Simulation summary

According to HSE06, SrCa4Ag5 (space group P4/mmm) (-1% biaxial strain in the (001) plane) has a density of states within about 0.2 eV of the Fermi energy of 0.609 states/eV per atom. According to r2SCAN, SrPdNiSi₅ (space group Imm2) has a density of states within about 0.2 eV of the Fermi energy of 0.281 states/eV per atom.